Calculated properties

r²SCAN gives hydrogen interstitial (H_i) in a-InGaZnO$_4$ quenched at a rate of 3 K/ps (charge -1, H bonded to an O whose neighbours are Zn at 2.07 Å, In at 2.22 Å, In at 2.29 Å, next O at 2.13 Å from the H) (remark: a learned potential made the glass; this method's wavenumbers just missed their lab check) an O-H stretching frequency in the harmonic approximation of 3582 1/cm, a d(O–H) of 0.975 angstrom and a Bader charge of the hydrogen atom of 0.57 e.